The (11$\bar{2}$1) surface of Pd$_2$Er$_6$Si in P$\bar{6}$2m was studied in r²SCAN+rVV10, where its surface energy γ equals 1.31 J/m2. Within DFT (r2SCAN), the (211) surface of Rh$_4$Ca$_3$Ge$_{13}$ in Pm$\bar{3}$n is found to have a surface energy γ of 1.00 J/m2. SiS$_2$ (silicon disulfide) in P4$_2$/nmc was studied in an optimally tuned hybrid (PBE-based), where its calculated energy difference ΔE$_g$ between the smallest direct and fundamental band gaps using the optimally tuned (OT) hybrid equals 0.44 eV, its tuned short-range Hartree–Fock exchange fraction equals 33.1 % and its Wannier spread Ω of the orbital used for tuning equals 1.81 Å². Within r²SCAN+rVV10, Mo$_{11}$CrIn$_3$KS$_{12}$ in P1 is found to have a compression modulus of 45 GPa. The (10$\bar{1}$) surface of Ti$_3$HfCa$_4$O$_{12}$ in P2$_1$/c was studied in DFT (r2SCAN), where its surface energy γ equals 1.22 J/m2. Within r²SCAN+rVV10, tetragonal bismuth oxychloride in P4/nmm is found to have an enthalpy of formation of -1.50 eV/atom. When it is measured, the formation enthalpy is -365.3 kJ/mol (E0_1 type, 298 K). Within r²SCANh, In$_2$NaCsO$_4$ in R$\bar{3}$m is found to have an average volume per atom of 14.5 Å³/atom. Within DFT (r2SCAN), the (010) surface of double perovskite WCdSr$_2$O$_6$ in P2$_1$/c is found to have an E$_{vac}$ − E$_{VBM}$ of 6.15 eV. Within PBE0, GdCa$_6$NaF$_{16}$ in P$\bar{6}$m2 is found to have an average volume per atom of 12.7 Å³/atom. DyNdCs$_2$Se$_2$S$_2$ in Pm was studied in r²SCAN+rVV10, where its enthalpy of formation equals -2.09 eV/atom. Within DFT (r2SCAN), MgCa$_2$Se$_2$F$_2$ in R$\bar{3}$m is found to have a compression modulus of 66 GPa. Ba5Bi2O2 in P4/mmm was studied in r²SCAN+rVV10, where its density equals 6.19 g/cm^3, its energy above the convex hull of competing phases equals 42 meV atom⁻¹ and its cohesive energy of the solid equals 4.37 eV/atom. Pt$_{10}$Co$_8$Mn$_2$B in R$\bar{3}$m was studied in DFT (r2SCAN), where its G equals 79 GPa and its E-modulus equals 210 GPa. Within r²SCAN+rVV10, GaCdPS in R3m is found to have a compression modulus of 75 GPa. Ta3W2Sb2 in I4/mmm was studied in DFT (r2SCAN), where its enthalpy of formation equals -0.07 eV/atom. Within the study of a defect (r²SCAN+rVV10, against HSE06's band edges), the Te$_\text{I}$ defect in Al$_{16}$P$_8$I$_{13}$Br$_{11}$ in P1 is found to have an E$_f$(defect) at E$_F$ = (E$_V$ + E$_C$)/2 for the most favorable chemical potentials of 0.62 eV.